Cu2O (cuprous oxide) (Pn-3m), +1.5% uniaxial strain parallel to [111] / HSE06+D3(BJ) / calculated E_gap: 2.08 eV [experimental value: unstrained Cu2O (cuprite, Pn-3m): band gap = 2.0 eV]
AgGaSeTe (P4mm), fixed NaGaSeTe cell / SCAN / calculated E_gap: 0.00 eV
CaZnCl4, atomically thin sheet, +1.5% in-plane biaxial strain / HSE06@PBE / calculated E_gap: 5.40 eV
ordered Sn0.0625Ge0.1875Si0.75 (R3m), biaxially strained by +1.5% in the (0001) plane / DFT-PBEsol / calculated E_gap: 0.00 eV
Pt3Ni4Ge3Si (P3m1), biaxially strained by +1.6% in the (0001) plane / DFT-PBEsol / calculated E_gap: 0.00 eV
MoRuSi (F-43m), fixed MoCoSi cell / DFT (LDA) / calculated E_gap: 0.00 eV
B1 zirconium carbide, ε = +4.5% along [001], all other strain components zero / DFT-PBE / calculated E_gap: 0.00 eV
ordered Si0.5Ge0.5 (P-6m2) / GW (G₀W₀@PBE) / calculated E_gap: 0.74 eV [experimental value: Si0.5Ge0.5 (alloy, amorphous): optical gap = 1.45 eV (film, hydrogenated a-Si,Ge:H, about 50 at.% Ge, glow discharge, Tauc plot)]
SrCd3F8 (Pm-3m) / DFT-r2SCAN / calculated E_gap: 4.22 eV
SnSi5Ge6 (P3m1), +3% biaxial strain in the (0001) plane, other dimensions held / DFT-HSE06 / calculated E_gap: 0.00 eV
β-Ga2O3 (C2/m) / DFT-r2SCAN / calculated E_gap: 2.97 eV [experimental value: band gap = 4.9 eV (bulk)]
AgSbF4 (Cmmm) / DFT (LDA) / calculated E_gap: 1.23 eV